Relaxed structures from a DFT study of these cases:
- C on O's site with added H near the interface of amorphous SiO2 on amorphous InGaZnO4
- C on O's site near the interface of amorphous SiO2 on amorphous InGaZnO4

They can include metastable forms and reference structures, such as a clean host or a free molecule. Learned potentials proposed many of the starting structures, and made any amorphous part.

A periodic cell (CGa20HIn20O149Si35Zn20, charge +7), relaxed in r2SCAN:
246
Lattice="11 0 0 0 11 0 0 0 26.3236" pbc="T T T"
O 6.754 4.5 0.049
Si 9.295 10.116 0.024
O 7.625 10.031 0.155
O 6.597 1.863 0.358
O 4.439 10.325 0.375
Zn 0.442 5.729 0.506
O 9.801 0.558 0.612
Zn 8.591 2.106 0.641
O 1.525 7.394 0.569
Ga 6.163 0.121 0.666
O 1.842 2.421 0.713
O 4.505 3.708 0.667
O 1.673 10.322 0.667
In 5.361 5.777 0.975
O 9.96 8.976 1
O 9.554 5.84 1.204
O 6.74 7.387 1.204
In 0.697 0.935 1.599
Ga 0.777 8.766 1.731
Zn 2.851 3.742 1.842
In 8.724 7.541 1.97
O 1.004 4.771 2.211
O 9.07 2.954 2.296
Zn 4.282 9.713 2.314
O 6.03 10.981 2.477
O 4.241 5.551 2.687
O 2.353 8.687 2.757
Ga 10.544 3.797 2.879
O 3.268 0.221 3.118
O 10.704 7.625 3.109
O 0.39 10.438 3.085
O 6.047 2.996 3.243
Zn 3.351 7.149 3.322
O 0.535 2.233 3.451
O 3.378 3.088 3.591
O 4.844 8.394 3.64
In 4.84 1.397 3.744
Zn 7.824 2.575 3.697
Zn 0.622 6.054 3.746
Ga 5.296 4.543 3.835
O 8.052 8.578 3.775
Zn 7.239 10.378 3.878
O 6.891 5.645 3.984
Ga 2.057 10.141 3.988
Zn 6.403 7.471 4.11
O 8.445 0.834 4.427
O 10.119 4.754 4.477
Ga 2.098 2.366 4.643
In 10.554 0.66 4.655
O 2.249 6.368 4.762
In 9.865 8.312 4.906
O 5.708 10.807 5.149
O 1.762 0.682 5.335
O 2.526 9.125 5.513
Zn 4.559 9.123 5.465
O 4.732 4.843 5.61
In 8.139 5.23 5.564
O 7.347 3.202 5.779
O 10.748 9.906 5.821
O 4.465 2.126 5.878
Ga 2.914 5.038 5.867
O 1.754 3.637 5.986
Zn 10.8 3.882 6.185
O 0.104 7.091 6.209
O 10.242 1.976 6.288
O 5.774 7.745 6.267
O 8.528 7.32 6.409
Ga 1.864 7.606 6.382
In 8.179 1.343 6.534
Ga 5.029 0.602 6.701
Ga 5.562 3.467 6.708
O 8.149 10.229 6.944
Ga 7.251 8.601 6.987
In 1.997 10.577 7.157
O 9.42 4.926 7.256
O 2.956 6.28 7.294
O 4.187 10.103 7.303
Zn 5.055 6.293 7.49
O 6.637 4.925 7.622
Zn 9.954 9.837 7.597
O 6.346 1.46 7.679
Ga 10.024 6.763 7.694
O 1.763 8.587 8.079
Zn 10.823 1.766 8.191
O 4.288 3.852 8.177
O 2.865 1.162 8.35
Ga 8.102 4.054 8.374
O 8.934 2.36 8.529
Ga 2.709 2.966 8.514
O 0.276 10.921 8.497
O 0.91 3.343 8.629
O 6.628 8.79 8.726
O 9.606 8.306 8.836
O 0.225 6.093 8.958
In 4.68 9.248 9.131
In 2.127 6.913 9.36
Ga 6.577 1.183 9.484
O 4.342 7.036 9.47
O 6.862 3.028 9.871
Ga 0.177 4.478 9.898
Zn 1.026 9.724 9.884
Zn 5.061 3.779 10.011
O 9.092 4.642 9.999
In 8.144 9.096 10.042
O 5.278 0.117 10.106
O 8.096 0.391 10.337
O 3.069 9.699 10.284
In 3.285 0.788 10.445
O 3.259 2.915 10.48
In 8.758 2.494 10.707
O 7.171 7.046 10.708
O 1.471 5.305 11.039
Ga 8.548 6.004 11.018
Ga 5.365 6.737 10.99
O 10.714 2.944 11.149
O 1.356 8.112 11.07
O 1.314 0.276 11.221
O 5.283 5.001 11.564
Zn 2.443 3.941 11.924
O 4.932 8.28 11.996
Ga 0.604 1.652 12.065
O 5.634 2.076 12.067
O 8.023 9.253 12.122
Zn 7.897 0.209 12.292
In 2.855 9.107 12.328
O 9.531 6.41 12.409
In 0.622 6.788 12.458
O 3.768 0.103 12.697
O 8.396 1.988 12.836
Ga 6.315 9.062 12.847
Si 5.133 0.942 13.107
O 1.774 2.53 13.195
In 5.218 3.737 13.246
O 10.563 8.758 13.236
O 6.284 10.835 13.378
O 10.527 0.793 13.53
O 2.575 7.263 13.489
O 3.373 4.671 13.642
Zn 8.862 7.867 13.594
O 0.652 5.264 13.914
O 1.525 10.199 14.025
Si 9.394 1.972 14.114
Si 10.906 10.099 14.051
Si 3.428 6.188 14.335
O 6.987 8.161 14.344
In 2.611 0.959 14.382
O 4.607 1.875 14.352
O 9.834 3.504 14.358
O 5.024 6.513 14.445
O 6.846 4.038 14.744
Zn 1.86 3.861 14.88
Si 10.413 4.934 14.88
O 9.284 6.142 15.051
O 4.513 8.986 15.112
Si 5.675 7.793 15.24
O 9.856 10.013 15.293
O 8.911 1.395 15.519
C 7.168 4.325 15.841
O 2.965 5.816 15.858
O 2.097 2.274 15.961
H 9.187 6.429 15.972
O 0.156 4.721 16.288
Si 9.293 0.072 16.425
O 2.921 10.947 16.398
Si 4.19 9.891 16.484
O 5.518 10.754 16.613
O 6.019 7.495 16.774
O 7.556 4.62 16.875
O 4.648 4.017 16.968
O 7.97 10.73 17.244
Si 2.563 1.397 17.272
Si 3.527 5.174 17.288
O 10.527 0.182 17.409
O 6.461 1.98 17.576
O 3.943 8.819 17.639
Si 6.548 0.348 17.713
Si 0.596 5.018 17.846
O 2.165 4.545 17.89
O 3.93 1.765 17.989
Si 5.14 2.825 18.02
Si 5.018 7.668 18.094
O 4.234 6.267 18.22
O 0.509 6.59 18.235
O 1.476 1.353 18.414
O 10.573 4.119 18.656
Si 0.065 0.687 18.855
O 6.147 10.832 19.178
O 9.995 1.728 19.449
O 5.828 8.195 19.37
O 5.372 3.459 19.456
Si 0.903 7.068 19.766
O 2.377 7.752 19.787
O 0.374 10.529 19.881
Si 10.276 3.229 19.98
Si 5.611 9.644 20.155
O 10.854 8.093 20.435
O 4.016 9.749 20.407
O 3.039 4.112 20.485
O 0.926 5.706 20.613
O 8.987 3.836 20.732
Si 4.617 4.01 20.776
O 0.622 3.172 20.875
Si 3.035 8.614 21.016
O 5.215 5.486 21.057
Si 0.324 9.503 21.119
Si 1.627 4.385 21.21
O 6.357 9.687 21.561
O 1.799 9.319 21.772
O 4.809 3.034 22.029
O 3.847 7.604 21.989
Si 8.64 3.921 22.307
Si 4.897 6.429 22.328
O 10.368 10.04 22.277
O 7.353 3.031 22.661
O 1.827 4.629 22.781
O 8.404 5.453 22.816
O 6.288 7.073 22.81
O 8.745 8.129 22.917
O 5.763 0.863 22.975
Si 6.444 10.409 23.022
Si 5.898 2.454 23.062
O 9.97 3.409 23.061
Si 7.814 6.875 23.278
Si 9.238 9.627 23.326
O 8.023 10.671 23.272
O 4.292 5.462 23.501
Si 2.821 4.966 23.988
O 5.787 9.556 24.221
O 5.526 2.932 24.566
Si 10.421 3.37 24.601
O 0.57 2.245 24.782
O 2.274 6.246 24.827
O 2.831 3.608 24.885
O 7.722 6.855 24.925
O 9.776 9.721 24.863
O 2.775 9 25.11
O 2.827 0.844 25.161
O 10.783 4.855 25.204
Si 2.067 2.281 25.406
O 9.021 3.098 25.418
Si 2.725 7.497 25.747
In 6.267 8.287 25.679
In 8.644 5.182 25.818
Si 2.93 10.405 25.927
Si 5.779 3.193 26.122
O 4.291 7.249 26.241

A periodic cell (CGa20HIn20O149Si35Zn20, charge +7), relaxed in r2SCAN:
246
Lattice="11 0 0 0 11 0 0 0 26.3236" pbc="T T T"
Si 9.312 10.079 0.009
O 7.649 9.973 0.161
O 6.604 1.816 0.381
O 4.398 10.332 0.379
Zn 0.456 5.705 0.493
Ga 6.155 0.056 0.617
O 9.807 0.513 0.62
O 1.543 7.369 0.58
Zn 8.583 2.035 0.664
O 1.804 2.393 0.698
O 4.503 3.647 0.67
O 1.645 10.297 0.652
In 5.339 5.729 0.924
O 9.977 8.918 0.958
O 6.779 7.288 1.125
O 9.576 5.774 1.268
In 0.695 0.911 1.611
Ga 0.778 8.745 1.72
Zn 2.829 3.713 1.823
In 8.731 7.511 1.958
O 1.015 4.75 2.195
O 9.062 2.937 2.287
Zn 4.267 9.708 2.302
O 6.018 10.947 2.44
O 4.24 5.543 2.65
O 2.359 8.687 2.739
Ga 10.536 3.792 2.854
O 3.245 0.23 3.091
O 10.705 7.619 3.093
O 0.374 10.417 3.084
O 6.045 2.99 3.211
Zn 3.353 7.14 3.288
O 0.532 2.228 3.446
O 3.372 3.087 3.574
O 4.846 8.382 3.621
In 4.837 1.39 3.699
Zn 7.817 2.571 3.691
Zn 0.605 6.039 3.73
O 8.043 8.563 3.741
Ga 5.291 4.536 3.803
Zn 7.228 10.369 3.846
O 6.89 5.637 3.956
Ga 2.05 10.138 3.971
Zn 6.395 7.458 4.117
O 8.436 0.821 4.405
O 10.119 4.738 4.46
In 10.545 0.66 4.647
Ga 2.105 2.357 4.636
O 2.243 6.357 4.722
In 9.851 8.318 4.878
O 5.693 10.81 5.116
O 1.75 0.675 5.317
Zn 4.551 9.12 5.445
In 8.131 5.22 5.541
O 2.526 9.119 5.479
O 4.727 4.847 5.574
O 7.334 3.195 5.748
O 4.451 2.131 5.843
Ga 2.912 5.041 5.836
O 10.745 9.898 5.805
O 1.77 3.622 5.999
Zn 10.802 3.876 6.174
O 0.083 7.065 6.151
O 10.222 1.977 6.276
Ga 1.839 7.602 6.327
O 5.763 7.745 6.255
O 8.514 7.319 6.384
In 8.161 1.339 6.51
Ga 5.01 0.607 6.665
Ga 5.546 3.473 6.68
O 8.138 10.224 6.897
Ga 7.24 8.6 6.972
In 1.973 10.569 7.135
O 9.404 4.916 7.231
O 2.934 6.288 7.255
O 4.168 10.115 7.279
Zn 5.03 6.297 7.483
O 6.628 4.928 7.584
Ga 10.009 6.758 7.65
Zn 9.931 9.827 7.568
O 6.327 1.465 7.65
O 1.682 8.591 8
O 4.273 3.865 8.142
Zn 10.779 1.777 8.189
O 2.806 1.192 8.289
Ga 8.08 4.043 8.347
Ga 2.667 3.001 8.419
O 8.889 2.346 8.522
O 0.229 10.935 8.474
O 0.863 3.359 8.596
O 6.62 8.839 8.707
O 9.563 8.297 8.812
O 0.208 6.095 8.91
In 4.68 9.29 9.121
In 2.09 6.957 9.304
O 4.299 7.084 9.416
Ga 6.563 1.21 9.457
Zn 0.929 9.73 9.831
O 6.835 3.06 9.855
Ga 0.143 4.489 9.87
Zn 5.016 3.77 10.017
O 9.077 4.638 9.968
In 8.128 9.118 10.032
O 5.237 0.181 10.084
O 3.003 9.747 10.163
O 8.063 0.417 10.345
In 3.223 0.828 10.376
O 3.197 2.939 10.406
In 8.712 2.514 10.73
O 7.091 7.045 10.673
Ga 8.51 6.047 10.908
O 1.4 5.317 11.033
Ga 5.279 6.78 10.966
O 1.272 8.149 10.967
O 10.682 2.91 11.125
O 1.277 0.227 11.242
O 5.079 5.057 11.539
Zn 2.458 3.984 11.854
O 4.878 8.377 11.903
Ga 0.566 1.629 12.057
O 5.582 2.244 12.07
O 7.983 9.264 12.104
In 2.75 9.235 12.207
Zn 7.916 0.213 12.307
O 9.516 6.516 12.252
In 0.57 6.821 12.397
O 3.734 0.203 12.594
Ga 6.25 9.12 12.807
O 8.415 1.964 12.908
Si 5.095 1.042 13.035
O 1.783 2.525 13.121
O 10.55 8.785 13.23
In 5.127 3.882 13.298
O 2.469 7.397 13.298
O 6.233 10.909 13.282
Zn 8.818 7.878 13.52
O 10.549 0.754 13.574
O 3.205 4.827 13.661
O 0.505 5.325 13.976
O 1.582 10.194 14.037
Si 10.962 10.077 14.084
Si 9.404 1.903 14.197
O 4.566 1.889 14.336
Si 3.271 6.389 14.252
O 6.942 8.211 14.302
In 2.627 0.966 14.381
O 4.867 6.707 14.352
O 9.933 3.4 14.455
Zn 1.705 3.828 14.662
O 8.94 6.007 14.758
Si 10.22 4.957 14.878
O 6.21 4.268 15.053
Si 5.633 7.87 15.21
O 4.6 9.169 15.171
O 10.043 9.948 15.408
O 8.96 1.269 15.595
H 8.496 6.107 15.613
O 2.708 6.414 15.781
O 2.118 2.366 15.905
C 5.572 4.259 16.133
O 4.287 4.493 16.157
O 10.689 5.036 16.392
Si 9.523 0.026 16.526
O 3.191 0.155 16.454
Si 4.383 10.025 16.575
O 5.97 7.458 16.732
O 5.783 10.756 16.809
Si 3.245 5.518 17.031
Si 2.808 1.646 17.217
O 6.172 3.999 17.23
O 10.846 0.291 17.377
O 8.297 10.568 17.448
O 2.004 4.665 17.572
O 4.228 2.244 17.685
O 4.047 8.922 17.696
Si 0.437 5.176 17.811
Si 6.868 0.121 17.96
O 6.84 1.727 18.128
O 4.132 6.274 18.115
Si 5.002 7.65 18.081
Si 5.64 2.768 18.272
O 0.549 6.705 18.316
O 1.816 1.481 18.45
Si 0.38 0.785 18.836
O 10.601 4.227 18.753
O 6.416 10.499 19.349
O 10.221 1.759 19.379
O 5.801 7.968 19.434
O 5.492 3.428 19.686
Si 0.944 7.133 19.848
O 2.458 7.728 19.909
O 0.65 10.648 19.91
Si 10.331 3.24 20.003
Si 5.706 9.399 20.281
O 3.046 4.207 20.416
O 10.931 8.23 20.446
O 4.128 9.667 20.506
O 8.963 3.695 20.719
O 0.899 5.784 20.715
O 0.65 3.229 20.937
Si 4.585 4.038 20.876
Si 3.099 8.591 21.144
Si 0.44 9.618 21.139
Si 1.653 4.453 21.217
O 5.22 5.488 21.208
O 6.398 9.437 21.713
O 1.874 9.354 21.859
O 4.652 3.038 22.128
O 3.875 7.591 22.163
Si 8.584 3.908 22.277
O 10.415 10.131 22.253
Si 4.933 6.417 22.497
O 8.413 5.489 22.646
O 7.237 3.112 22.656
O 5.789 0.823 22.784
O 1.935 4.641 22.775
O 8.788 8.16 22.876
Si 5.829 2.408 23.044
O 6.314 7.061 23.024
Si 6.481 10.389 23.039
O 9.884 3.397 23.08
O 8.058 10.698 23.236
Si 7.913 6.873 23.278
Si 9.286 9.662 23.29
O 4.353 5.436 23.666
Si 2.848 4.944 24.045
O 5.845 9.68 24.345
O 5.47 2.724 24.588
Si 10.389 3.344 24.604
O 0.552 2.228 24.737
O 2.255 6.225 24.846
O 9.801 9.735 24.834
O 2.811 3.583 24.918
O 7.931 6.84 24.925
O 2.789 0.815 25.137
O 2.763 8.98 25.1
O 10.764 4.824 25.206
Si 2.034 2.248 25.395
O 9.018 3.051 25.455
In 6.347 8.208 25.613
Si 2.731 7.484 25.748
In 8.644 5.119 25.899
Si 2.907 10.386 25.919
Si 5.761 3.115 26.112
O 4.307 7.237 26.209
O 6.703 4.465 26.25

A periodic cell (CGa20HIn20O149Si35Zn20, charge +7), relaxed in r2SCAN:
246
Lattice="11 0 0 0 11 0 0 0 26.3236" pbc="T T T"
Si 9.217 10.115 0.133
O 7.546 10.037 0.215
O 6.526 1.87 0.386
O 4.419 10.268 0.402
Zn 0.356 5.703 0.56
O 1.453 7.373 0.604
Ga 6.103 0.131 0.714
O 9.717 0.57 0.704
Zn 8.544 2.147 0.701
O 1.77 2.394 0.697
O 4.421 3.705 0.655
O 1.655 10.287 0.738
In 5.3 5.774 0.957
O 9.457 5.904 1.108
O 9.89 8.996 1.12
O 6.629 7.418 1.213
In 0.66 0.882 1.65
Ga 0.753 8.707 1.835
Zn 2.74 3.665 1.882
In 8.613 7.532 1.993
O 0.928 4.728 2.242
O 8.933 3.13 2.302
Zn 4.301 9.629 2.409
O 5.981 10.921 2.529
O 4.303 5.559 2.738
O 2.449 8.627 2.794
Ga 10.532 3.691 2.974
O 10.724 7.531 3.123
O 3.301 0.148 3.158
O 6.012 2.996 3.177
O 0.42 10.309 3.164
O 0.388 2.09 3.377
Zn 3.436 7.114 3.458
O 3.264 2.981 3.582
In 4.85 1.383 3.744
Zn 7.792 2.573 3.721
Ga 5.436 4.596 3.842
O 8.051 8.613 3.781
Zn 0.614 5.967 3.884
O 4.911 8.39 3.886
O 6.997 5.672 4.016
Ga 2.086 10.102 4.042
Zn 7.193 10.367 3.974
O 8.432 0.824 4.427
Zn 6.528 7.471 4.456
O 10.192 4.612 4.611
In 10.578 0.661 4.724
O 2.306 6.276 4.806
In 9.884 8.304 4.887
Ga 2.474 2.298 5.058
O 5.671 10.906 5.272
O 1.754 0.641 5.402
O 7.28 3.176 5.644
O 4.799 4.783 5.583
In 8.198 5.13 5.64
O 2.596 9.111 5.561
Zn 4.681 9.172 5.663
O 4.285 2.102 5.812
O 10.718 9.888 5.885
Ga 3.029 5.053 6.01
O 0.159 7.025 6.106
O 8.546 7.224 6.239
O 1.879 3.609 6.268
O 10.202 1.895 6.392
Zn 10.848 3.753 6.38
Ga 1.894 7.586 6.408
In 8.063 1.335 6.511
O 5.915 7.795 6.452
Ga 5.584 3.467 6.766
Ga 4.775 0.704 6.937
O 8.086 10.246 7.094
In 1.948 10.497 7.231
O 3.08 6.384 7.31
Ga 7.508 8.466 7.279
O 9.413 4.842 7.381
O 4.296 9.983 7.403
O 6.173 1.699 7.635
O 6.668 4.901 7.644
Ga 10.159 6.622 7.631
Zn 5.158 6.341 7.668
Zn 9.924 9.885 7.674
O 3.049 1.145 8.135
O 4.174 3.897 8.071
O 1.657 8.557 8.079
Zn 10.52 1.706 8.413
Ga 2.575 2.948 8.394
O 8.598 2.245 8.452
O 9.459 8.145 8.5
O 0.267 10.916 8.583
O 0.756 3.198 8.726
Ga 8.068 4.088 8.654
O 0.427 5.948 8.791
O 6.867 8.445 9.039
In 5.009 9.27 9.294
Ga 6.914 1.376 9.427
In 2.193 6.915 9.393
O 4.43 7.043 9.494
O 5.51 0.273 9.923
Zn 4.967 3.763 9.916
O 6.812 3.214 9.989
Ga 0.111 4.494 9.975
Zn 1.129 9.782 9.952
O 9.114 4.611 10.212
O 3.243 9.762 10.196
O 3.186 2.87 10.295
In 8.496 8.135 10.336
In 3.489 0.822 10.398
O 8.254 0.82 10.631
O 1.48 5.324 11.044
O 1.482 8.178 11.043
Ga 5.343 6.643 11.074
O 1.474 0.302 11.203
In 8.583 2.737 11.337
O 10.671 2.955 11.296
O 7.168 6.656 11.298
O 9.886 6.91 11.352
O 4.716 4.971 11.505
Zn 2.727 4.096 11.802
Ga 8.649 5.692 11.867
O 5.018 8.333 11.897
Ga 0.739 1.707 11.98
O 5.421 2.192 12.242
O 8.155 9.13 12.163
In 2.979 9.111 12.276
Zn 8.194 0.053 12.361
In 0.664 6.858 12.461
O 3.849 0.094 12.643
O 7.914 4.218 12.752
Ga 6.43 8.978 12.813
O 2.049 2.513 13.014
Si 5.224 0.87 13.101
O 6.393 10.788 13.22
O 8.582 1.69 13.343
In 5.299 3.985 13.334
O 2.653 7.269 13.362
O 10.614 8.765 13.36
O 10.895 0.763 13.719
O 3.383 4.677 13.82
O 9.357 6.086 13.834
Zn 8.918 8.007 13.88
C 7.31 4.175 14.005
O 0.789 5.367 14.002
O 1.709 10.018 14.036
Si 0.088 10.063 14.18
In 2.587 0.878 14.27
Si 3.436 6.254 14.339
O 5.056 6.587 14.317
Si 9.771 1.898 14.411
O 10.349 3.416 14.396
O 6.993 8.249 14.448
O 4.766 1.448 14.613
Zn 1.736 3.743 14.599
Si 10.331 5.078 14.694
O 7.879 4.274 15.043
O 4.479 8.988 15.145
Si 5.649 7.792 15.262
H 5.141 0.978 15.409
O 10.085 10.012 15.481
O 2.058 2.234 15.793
O 9.595 1.474 15.94
O 3.061 6.231 15.899
O 10.502 5.417 16.249
O 2.812 10.914 16.383
Si 4.088 9.876 16.494
Si 9.42 0.006 16.636
O 5.368 10.855 16.585
O 5.895 7.436 16.801
O 7.85 10.872 16.946
O 4.38 4.093 16.976
Si 2.421 1.397 17.16
Si 3.326 5.328 17.245
O 6.273 2.043 17.514
Si 6.492 0.427 17.631
O 1.82 4.788 17.563
Si 0.273 5.383 17.689
O 3.91 8.863 17.7
O 3.736 1.815 17.953
Si 4.947 2.897 17.966
O 10.223 10.741 17.982
Si 4.923 7.642 18.128
O 1.203 1.343 18.152
O 4.061 6.29 18.322
O 0.402 6.88 18.299
O 10.386 4.409 18.592
Si 10.954 0.761 19.009
O 6.207 10.806 19.086
O 9.912 1.94 19.354
O 5.231 3.458 19.429
O 5.779 8.179 19.381
Si 0.865 7.312 19.801
O 2.37 7.935 19.823
Si 10.162 3.455 19.873
Si 5.659 9.658 20.113
O 0.494 0.004 20.295
O 2.942 4.273 20.418
O 10.902 8.436 20.455
O 4.087 9.839 20.462
O 8.898 3.991 20.736
Si 4.508 4.052 20.74
O 0.873 5.971 20.695
O 0.512 3.408 20.765
O 5.179 5.487 21.065
Si 3.078 8.723 21.065
Si 1.538 4.579 21.159
Si 0.422 9.74 21.29
O 6.45 9.72 21.506
O 1.9 9.447 21.892
O 4.674 3.064 22.007
O 3.856 7.648 21.996
Si 8.572 3.972 22.312
Si 4.87 6.442 22.325
O 10.461 10.092 22.515
O 7.234 3.142 22.631
O 1.774 4.677 22.75
O 6.278 7.073 22.783
O 5.767 0.894 22.869
Si 5.802 2.49 23.01
O 8.413 5.471 22.977
O 8.736 8.164 22.952
Si 6.46 10.448 22.968
O 9.874 3.359 23.055
Si 7.782 6.925 23.314
O 8.029 10.707 23.297
Si 9.235 9.646 23.418
O 4.237 5.495 23.509
Si 2.764 4.968 23.973
O 5.789 9.592 24.165
O 5.444 2.873 24.552
Si 10.364 3.324 24.585
O 0.518 2.208 24.756
O 2.763 3.583 24.841
O 2.203 6.217 24.86
O 7.636 6.93 24.956
O 9.687 9.702 24.979
O 2.709 8.984 25.144
O 2.786 0.814 25.198
O 10.725 4.811 25.209
Si 2.012 2.257 25.399
O 8.975 3.079 25.436
In 8.56 5.194 25.736
In 6.161 8.338 25.692
Si 2.645 7.476 25.773
Si 2.889 10.379 25.973
Si 5.698 3.181 26.102
O 4.219 7.241 26.245
O 6.672 4.498 26.311

A periodic cell (CGa20HIn20O149Si35Zn20, charge +7), relaxed in r2SCAN:
246
Lattice="11 0 0 0 11 0 0 0 26.3236" pbc="T T T"
Si 9.284 10.177 0.131
O 7.61 10.118 0.225
O 6.63 1.947 0.403
O 4.496 10.343 0.369
Zn 0.429 5.759 0.482
O 1.529 7.43 0.528
Ga 6.176 0.223 0.726
O 9.817 0.624 0.674
Zn 8.623 2.186 0.692
O 4.53 3.769 0.669
O 1.703 10.366 0.686
O 1.882 2.455 0.755
In 5.401 5.828 0.906
O 9.537 5.947 1.081
O 9.956 9.06 1.119
O 6.721 7.471 1.25
In 0.739 0.98 1.649
Ga 0.8 8.787 1.734
Zn 2.866 3.809 1.852
In 8.712 7.568 1.992
O 1.006 4.832 2.191
O 9.117 3.066 2.315
Zn 4.305 9.81 2.351
O 6.012 0.084 2.526
O 4.377 5.681 2.68
O 2.388 8.754 2.753
Ga 10.611 3.829 2.941
O 3.275 0.344 3.108
O 10.729 7.652 3.111
O 0.412 10.504 3.135
O 6.058 3.129 3.16
Zn 3.437 7.238 3.303
O 0.59 2.301 3.529
O 3.33 3.255 3.629
In 4.849 1.55 3.741
Zn 7.836 2.705 3.666
Zn 0.655 6.096 3.745
O 4.886 8.525 3.712
Ga 5.482 4.725 3.807
O 8.092 8.694 3.796
Zn 7.23 10.478 3.918
O 7.064 5.805 4.025
Ga 2.091 10.235 3.979
Zn 6.457 7.6 4.163
O 8.467 0.929 4.383
O 10.196 4.803 4.539
In 10.572 0.754 4.706
O 2.315 6.384 4.698
Ga 2.189 2.432 4.75
In 9.901 8.39 4.891
O 5.731 0.056 5.218
O 1.771 0.755 5.376
O 2.592 9.244 5.489
Zn 4.667 9.311 5.51
O 7.334 3.338 5.626
O 4.858 5 5.556
In 8.194 5.321 5.698
O 4.358 2.284 5.785
Ga 3.038 5.112 5.849
O 10.711 9.986 5.852
O 0.174 7.119 6.123
O 1.861 3.697 6.222
Zn 10.817 3.926 6.222
Ga 1.913 7.7 6.225
O 10.2 2.074 6.325
O 5.92 7.918 6.292
In 8.052 1.47 6.42
O 8.646 7.432 6.524
Ga 5.594 3.551 6.653
Ga 4.858 0.819 6.781
O 8.084 10.416 7.048
Ga 7.37 8.71 7.109
O 3.077 6.494 7.152
In 1.997 10.652 7.188
O 4.269 10.166 7.329
O 9.491 4.988 7.394
Zn 5.181 6.428 7.38
O 6.196 1.807 7.62
O 6.696 4.966 7.63
Zn 9.894 10.042 7.614
Ga 10.207 6.853 7.693
O 4.141 4.086 7.937
O 1.659 8.704 7.972
O 3.025 1.318 8.101
Ga 2.557 3.098 8.177
Zn 10.536 1.826 8.297
O 8.603 2.262 8.43
O 0.29 0.074 8.491
Ga 8.105 4.102 8.582
O 0.788 3.252 8.825
O 0.537 6.118 8.852
O 9.915 8.435 8.859
O 6.915 8.765 8.916
In 2.357 7.122 9.123
O 4.473 7.325 9.248
In 4.985 9.49 9.162
Ga 7.002 1.434 9.363
Zn 5.029 3.946 9.661
Zn 0.727 9.518 9.703
Ga 0.064 4.627 9.809
O 5.561 0.399 9.917
O 6.822 3.294 9.968
O 9.18 4.67 10.079
O 3.191 9.988 10.125
In 3.576 1.003 10.213
O 3.305 3.02 10.197
In 8.411 8.406 10.294
O 8.154 0.83 10.757
O 7.028 6.816 10.876
Ga 5.206 6.885 10.869
O 1.609 7.997 10.936
O 4.685 5.176 11.222
O 0.886 10.608 11.341
O 0.985 4.994 11.427
Ga 8.35 5.676 11.414
O 10.257 2.617 11.509
O 9.558 7.045 11.585
In 8.149 2.721 11.662
Zn 2.774 4.063 11.691
Ga 0.33 1.198 11.803
O 4.767 8.349 11.977
In 2.684 9.438 12.107
O 7.953 9.103 12.261
In 0.53 6.942 12.383
Zn 8.03 0.035 12.482
O 3.757 0.473 12.505
O 5.781 2.315 12.478
O 1.694 2.288 12.562
O 7.623 4.521 12.619
Zn 0.334 3.701 12.75
In 5.567 4.323 12.946
Ga 6.193 8.98 12.877
Si 5.164 0.999 13.157
O 6.192 10.777 13.282
O 10.639 8.847 13.371
O 3.554 4.451 13.503
O 2.295 6.892 13.497
Zn 9.01 7.807 13.485
O 8.336 1.641 13.602
O 10.705 0.724 13.797
O 10.014 6.076 13.961
O 1.744 10.2 14.039
In 2.416 1.247 14.195
Si 2.636 5.557 14.319
Si 0.12 10.091 14.257
O 1.192 4.726 14.429
Si 9.621 1.835 14.547
O 10.103 3.414 14.453
O 6.724 8.245 14.498
O 4.583 1.396 14.666
Si 10.638 4.953 14.939
O 6.167 5.055 15.048
O 4.123 8.686 15.208
H 5.106 1.609 15.459
Si 5.698 8.469 15.696
O 10.296 9.985 15.662
O 3.305 5.781 15.764
O 1.96 2.074 15.944
C 6.802 4.804 16.006
O 9.517 1.407 16.083
O 10.554 5.285 16.465
O 5.421 10.05 16.517
Si 3.711 9.54 16.571
O 2.643 10.688 16.614
Si 9.413 10.892 16.714
O 7.804 10.607 16.752
O 7.436 4.567 16.93
O 5.903 7.446 16.902
O 4.382 3.712 17.024
Si 3.399 5.013 17.203
Si 2.241 1.198 17.261
O 5.957 1.559 17.291
Si 6.436 0.01 17.506
O 1.894 4.649 17.648
O 3.705 8.538 17.798
Si 0.37 5.206 17.879
Si 4.807 2.512 18.051
O 0.956 1.205 18.173
O 3.526 1.546 18.169
O 4.185 5.981 18.245
Si 4.857 7.432 18.211
O 9.928 10.654 18.192
O 0.456 6.725 18.428
O 10.496 4.185 18.729
O 6.199 10.525 18.997
Si 10.825 0.613 19.159
O 5.289 3.113 19.448
O 5.686 7.973 19.476
O 9.846 1.793 19.647
Si 0.932 7.133 19.931
O 2.441 7.736 19.938
Si 10.217 3.315 20.061
Si 5.656 9.484 20.153
O 0.545 10.786 20.302
O 2.998 4.026 20.373
O 4.099 9.727 20.498
O 10.972 8.239 20.608
Si 4.566 3.845 20.724
O 0.939 5.75 20.746
O 0.59 3.209 20.91
O 8.979 4 20.85
O 5.183 5.318 20.995
Si 3.143 8.582 21.144
Si 1.65 4.379 21.204
Si 0.494 9.584 21.374
O 6.517 9.664 21.475
O 4.736 2.946 22.042
O 3.979 7.526 22.034
O 1.973 9.305 21.974
Si 4.998 6.299 22.273
Si 8.646 3.927 22.426
O 6.444 6.928 22.572
O 10.553 10.029 22.572
O 7.291 3.107 22.693
O 1.988 4.574 22.756
O 5.848 0.824 22.903
O 8.833 8.105 22.969
Si 6.533 10.371 22.957
Si 5.871 2.415 23.06
O 9.964 3.293 23.102
O 8.516 5.407 23.155
Si 7.847 6.891 23.328
O 8.098 10.647 23.263
Si 9.297 9.598 23.44
O 4.426 5.409 23.527
Si 2.917 4.978 23.989
O 5.85 9.461 24.09
O 5.477 2.815 24.583
Si 10.46 3.358 24.633
O 0.614 2.243 24.83
O 2.355 6.304 24.751
O 2.852 3.663 24.944
O 7.605 6.96 24.948
O 9.732 9.688 24.997
O 2.798 9.058 25.108
O 2.887 0.894 25.199
O 10.841 4.861 25.166
Si 2.109 2.32 25.449
O 9.06 3.135 25.46
In 8.655 5.244 25.696
Si 2.741 7.542 25.717
In 6.23 8.414 25.744
Si 2.959 10.446 25.945
Si 5.781 3.229 26.101
O 6.748 4.554 26.236
O 4.297 7.312 26.243
